Simulation summary

Calculations on an O atom (neighbours In at 2.07 Å (which has 5 O), In at 2.15 Å (6 O), In at 2.19 Å (6 O)) in In-Ga-Zn oxide (amorphous, 10:1:1 metal atomic ratio) (melt-quench model no. 2, without defects, 1 eV smearing, energy calibration from the experimental ZnO peak position) with r2SCAN with half a core hole (remark: not checked against measurements; a learned potential made the glass) yield an O K-edge XAS peak cross-section (1st of 3 peaks) of 0.99 Mb, a maximum cross-section σ_max of O K-edge absorption peak 2 of 3 of 0.96 Mb and an O K-edge absorption cross section at the 3rd of 3 peaks of 0.86 Mb.
Calculations on an O atom (neighbours Ga at 1.85 Å (which has 4 O), Zn at 2.05 Å (4 O), Zn at 2.13 Å (5 O), In at 2.15 Å (5 O); 3.01 Å from the defect) at an O vacancy (charge 0; the missing O was bonded to 1 In, 1 Ga and 1 Zn; nearest metals Ga at 1.8 Å, In at 2.1 Å, Zn at 2.4 Å, Ga at 2.8 Å and Ga at 3.2 Å) in amorphous InGaZnO4 (broadening width 1 eV, energies corrected to reproduce the experimental peak in ZnO) with r2SCAN with half a core hole (remark: not checked against measurements; a learned potential made the glass; it may ionize in a larger cell) yield an O K-edge XAS peak cross-section (1st of 4 peaks) of 1.23 Mb, a maximum cross-section σ_max of O K-edge absorption peak 2 of 4 of 0.95 Mb, an O K-edge absorption cross section at the 3rd of 4 peaks of 0.74 Mb and an oxygen K-edge X-ray absorption cross section at peak 4 of 4 of 0.60 Mb.
With r2SCAN with half a core hole, we obtain for the mean spectrum of 8 random O atoms in In-Ga-Zn oxide (amorphous, 1:3:6 metal atomic ratio) (melt-quench model no. 2, without defects, 1 eV smearing, energy calibration from the experimental ZnO peak position) (remark: not checked against measurements; a learned potential made the glass) an absorption cross-section at the only O K-edge peak of 1.08 Mb.
Calculations on an O atom (of a hydroxyl; neighbours In at 2.10 Å (which has 4 O), In at 2.26 Å (6 O); H at 0.979 Å; 0.98 Å from the defect) at interstitial H (charge +1; as a hydroxyl; nearest metals Zn at 2.5 Å, Zn at 2.6 Å, In at 2.6 Å, In at 2.6 Å and In at 2.8 Å) in In-Ga-Zn oxide (amorphous, 5:1:6 metal atomic ratio) (broadening width 1 eV, energies corrected to reproduce the experimental peak in ZnO) with LAK with a full core hole on r2SCAN geometries (remark: not checked against measurements; a learned potential made the glass) yield an O K-edge XAS peak cross-section (1st of 2 peaks) of 1.31 Mb and a maximum cross-section σ_max of O K-edge absorption peak 2 of 2 of 0.43 Mb.
With LAK with a full core hole on r2SCAN geometries, we obtain for an O atom (neighbours Zn at 1.94 Å (which has 4 O), Zn at 1.96 Å (4 O), Zn at 1.99 Å (5 O), Zn at 2.32 Å (5 O)) in amorphous In-Zn-O with In:Zn = 1:3 (melt-quench model no. 4, without defects, 1 eV smearing, energy calibration from the experimental ZnO peak position) (remark: not checked against measurements; a learned potential made the glass) an O K-edge XAS peak cross-section (1st of 2 peaks) of 1.06 Mb and a maximum cross-section σ_max of O K-edge absorption peak 2 of 2 of 0.63 Mb.
With r2SCAN with half a core hole, we obtain for an O atom (of a hydroxyl; neighbours In at 2.16 Å (which has 6 O), In at 2.17 Å (6 O), In at 2.38 Å (5 O); H at 1.003 Å; 1.0 Å from the defect) at interstitial H (charge +1; as a hydroxyl; nearest metals Zn at 2.4 Å, In at 2.7 Å, In at 2.9 Å, In at 2.9 Å and In at 2.9 Å) in In-Ga-Zn oxide (amorphous, 5:1:3 metal atomic ratio) (broadening width 1 eV, energies corrected to reproduce the experimental peak in ZnO) (remark: not checked against measurements; a learned potential made the glass; includes a lasting rearrangement of the glass) an O K-edge XAS peak cross-section (1st of 3 peaks) of 0.79 Mb, a maximum cross-section σ_max of O K-edge absorption peak 2 of 3 of 1.45 Mb and an O K-edge absorption cross section at the 3rd of 3 peaks of 0.55 Mb.
With r2SCAN with a full core hole, we obtain for an O atom (neighbours Ga at 1.86 Å (which has 4 O), Zn at 2.09 Å (3 O), In at 2.12 Å (6 O), Zn at 2.13 Å (4 O); 3.5 Å from the defect) at an O vacancy (charge 0; the missing O was bonded to 3 In and 1 Zn; nearest metals In at 1.8 Å, Zn at 1.8 Å, In at 2.2 Å, In at 2.9 Å and Zn at 3.7 Å) in In-Ga-Zn oxide (amorphous, 1:1:2 metal atomic ratio) (broadening width 1 eV, energies corrected to reproduce the experimental peak in ZnO) (remark: not checked against measurements; a learned potential made the glass) an O K-edge XAS peak cross-section (1st of 2 peaks) of 1.17 Mb and a maximum cross-section σ_max of O K-edge absorption peak 2 of 2 of 1.01 Mb.
Calculations on an O atom (neighbours Zn at 2.00 Å (which has 4 O), Zn at 2.01 Å (4 O), In at 2.09 Å (5 O), In at 2.25 Å (6 O)) in amorphous In-Zn-O with In:Zn = 1:1 (melt-quench model no. 4, without defects, 1 eV smearing, energy calibration from the experimental ZnO peak position) with r2SCAN with a full core hole (remark: not checked against measurements; a learned potential made the glass) yield an O K-edge XAS peak cross-section (1st of 2 peaks) of 1.00 Mb and a maximum cross-section σ_max of O K-edge absorption peak 2 of 2 of 0.90 Mb.
Calculations on an O atom (neighbours Ga at 1.94 Å (which has 5 O), Ga at 2.00 Å (5 O), In at 2.18 Å (5 O), In at 2.22 Å (6 O)) in In-Ga-Zn oxide (amorphous, 4:2:3 metal atomic ratio) (melt-quench model no. 1, without defects, 1 eV smearing, energy calibration from the experimental ZnO peak position) with LAK with a full core hole on r2SCAN geometries (remark: not checked against measurements; a learned potential made the glass) yield an O K-edge XAS peak cross-section (1st of 4 peaks) of 0.83 Mb, a maximum cross-section σ_max of O K-edge absorption peak 2 of 4 of 0.80 Mb, an O K-edge absorption cross section at the 3rd of 4 peaks of 0.83 Mb and an oxygen K-edge X-ray absorption cross section at peak 4 of 4 of 0.33 Mb.
With LAK with a full core hole on r2SCAN geometries, we obtain for an O atom (neighbours Ga at 1.89 Å (which has 4 O), Zn at 1.97 Å (3 O), Zn at 2.09 Å (5 O), In at 2.16 Å (5 O); 2.58 Å from the defect) at an O vacancy (charge +2; the missing O was bonded to 2 In and 2 Zn; nearest metals In at 2.2 Å, In at 2.3 Å, Zn at 2.4 Å, Zn at 2.8 Å and Zn at 3.0 Å) in amorphous In-Ga-Zn oxide (In:Ga:Zn = 3:1:1) (1 eV broadening, energy scale calibrated to ZnO's measured peak) (remark: not checked against measurements; a learned potential made the glass) an O K-edge XAS peak cross-section (1st of 2 peaks) of 1.24 Mb and a maximum cross-section σ_max of O K-edge absorption peak 2 of 2 of 0.80 Mb.
Calculations on an O atom (of a hydroxyl; neighbours Zn at 2.04 Å (which has 4 O), In at 2.14 Å (6 O), Ga at 2.18 Å (5 O); H at 1.022 Å; 1.02 Å from the defect) at interstitial H (charge +1; as a hydroxyl; nearest metals Zn at 2.4 Å, Ga at 2.5 Å, In at 2.6 Å, In at 2.7 Å and In at 2.7 Å) in In-Ga-Zn oxide (amorphous, 2:1:1 metal atomic ratio) (broadening width 1 eV, energies corrected to reproduce the experimental peak in ZnO) with r2SCAN with half a core hole (remark: not checked against measurements; a learned potential made the glass) yield an O K-edge XAS peak cross-section (1st of 3 peaks) of 0.77 Mb, a maximum cross-section σ_max of O K-edge absorption peak 2 of 3 of 0.77 Mb and an O K-edge absorption cross section at the 3rd of 3 peaks of 1.78 Mb.
With LAK with a full core hole on r2SCAN geometries, we obtain for an O atom (neighbours Ga at 1.83 Å (which has 4 O), Ga at 1.85 Å (4 O), Zn at 1.99 Å (4 O); 3.11 Å from the defect) at an O vacancy (charge +2; the missing O was bonded to 3 Ga; nearest metals Ga at 2.5 Å, Ga at 2.6 Å, Ga at 2.8 Å, Zn at 3.5 Å and Ga at 3.6 Å) in In-Ga-Zn oxide (amorphous, 1:2:1 metal atomic ratio) (broadening width 1 eV, energies corrected to reproduce the experimental peak in ZnO) (remark: not checked against measurements; a learned potential made the glass; includes a lasting rearrangement of the glass) an O K-edge XAS peak cross-section (1st of 4 peaks) of 0.85 Mb, a maximum cross-section σ_max of O K-edge absorption peak 2 of 4 of 1.18 Mb, an O K-edge absorption cross section at the 3rd of 4 peaks of 0.61 Mb and an oxygen K-edge X-ray absorption cross section at peak 4 of 4 of 0.44 Mb.